First-principles data

| Compound | Symmetry | Case | Functional | Remark | Energy difference ΔE vs. the pyrite-type (Pa-3) polymorph [meV atom⁻¹] |
|---|---|---|---|---|---|
| SnTe₂ | Pa-3 | started as Pbca | r2SCAN+rVV10 | - | 0.000 |
| NiSe₂ | P6₃/mmc | - | DFT (LDA) | doubtful: it includes the strain energy of another functional's geometry | 188.9 |
| RuSe2 | P-3m1 | - | DFT (LDA) | doubtful: it includes the strain energy of another functional's geometry | 335.1 |